DFT results

Compound, Space group, Method, Re ε_r at 633 nm wavelength, ε″(633 nm)
Cu₆CeO₈Br, Fm3̄m, r2SCAN, 6.5, 5.4
AuZr₃C, Cmcm, r2SCAN, -2.4, 17